{"compound": "cubic Ni7Mn(111) slab", "space_group": "Fm-3m, no. 225", "method": "RPBE", "adsorption energy of H by RPBE [eV]": -0.46, "adsorption energy of O by RPBE [eV]": -0.04, "adsorption energy of H less that of O by RPBE [eV]": -0.42}
{"compound": "monoclinic SnHfO4(010) slab", "space_group": "P2/c, no. 13", "method": "RPBE", "adsorption energy of H by RPBE [eV]": -0.54}
{"compound": "rhombohedral Pd20Sb7", "space_group": "R-3, no. 148", "method": "RPBE", "remark": "−0.19 eV on another face", "adsorption energy of H by RPBE [eV]": -0.39}
{"compound": "orthorhombic ZnAg3", "space_group": "Cmce, no. 64", "method": "RPBE", "remark": "relaxed again into space group I4/mmm, with a volume 8% larger than its try's", "adsorption energy of H by RPBE [eV]": 0.30, "adsorption energy of OH by RPBE [eV]": 0.27, "adsorption energy of H less that of OH by RPBE [eV]": 0.03}
{"compound": "MnFe4SiB2", "space_group": "I4/mcm", "system": "(001) surface", "method": "RPBE", "adsorption energy of H by RPBE [eV]": -0.39, "adsorption energy of S by RPBE [eV]": -2.24, "adsorption energy of H less that of S by RPBE [eV]": 1.85}
{"compound": "orthorhombic yttrium chromite(100) slab", "method": "RPBE", "adsorption energy of H by RPBE [eV]": -0.07}
{"compound": "monoclinic GaAgTeSe(010) slab", "space_group": "Cc, no. 9", "method": "RPBE", "remark": "relaxed again to a volume 10% larger than its try's", "adsorption energy of H by RPBE [eV]": 0.75}
{"compound": "W3MnB4", "space_group": "Pmm2", "system": "(001) surface", "method": "RPBE", "adsorption energy of H by RPBE [eV]": -0.306, "adsorption energy of CO by RPBE [eV]": -1.50, "adsorption energy of H less that of CO by RPBE [eV]": 1.19}
{"compound": "Zr5N2", "space_group": "C2/c", "method": "RPBE", "adsorption energy of H by RPBE [eV]": -1.06}
{"compound": "Mn13Ge2", "space_group": "P-1", "system": "(001) surface", "method": "RPBE", "remark": "relaxed again to a b axis 13% shorter than its try's", "adsorption energy of H by RPBE [eV]": -0.54, "adsorption energy of OH by RPBE [eV]": -1.15, "adsorption energy of H less that of OH by RPBE [eV]": 0.61}
{"compound": "Ti2GaC MAX phase", "space_group": "P63/mmc", "system": "(0001) surface", "method": "RPBE", "adsorption energy of H by RPBE [eV]": -1.29}
{"compound": "alpha-Be17Ti2(0001) slab", "method": "RPBE", "adsorption energy of H by RPBE [eV]": -0.76, "adsorption energy of S by RPBE [eV]": -3.03, "adsorption energy of H less that of S by RPBE [eV]": 2.27}
{"compound": "tetragonal Zn5CuZr(001) slab", "space_group": "P4/mmm, no. 123", "method": "RPBE", "adsorption energy of H by RPBE [eV]": -0.11, "adsorption energy of OH by RPBE [eV]": -0.37, "adsorption energy of H less that of OH by RPBE [eV]": 0.26}
{"compound": "KMn2N2", "space_group": "I4/mmm", "system": "(001) surface", "method": "RPBE", "adsorption energy of H by RPBE [eV]": 0.11}
{"compound": "rhombohedral In2Ti2N(0001) slab", "space_group": "R-3m, no. 166", "method": "RPBE", "adsorption energy of H by RPBE [eV]": 0.25, "adsorption energy of OH by RPBE [eV]": -0.001, "adsorption energy of H less that of OH by RPBE [eV]": 0.26}
{"compound": "orthorhombic scandium monoxide (ScO)", "space_group": "Pmmn, no. 59", "system": "(031) surface plane", "method": "RPBE", "adsorption energy of H by RPBE [eV]": -0.80}